{"compound": "Ir2GaGe", "space_group": "P21/c", "system": "2 + 2 superlattice", "method": "DFT-r2SCAN", "average volume per atom [A^3/atom]": 15.0}